Computed values

Q: What does AM05 give for Ag1 Ga1 Te3 Zn1(010) surface (space group No. 8) (10.8 Å film)?
A: The electron affinity (EA) is 3.59 eV.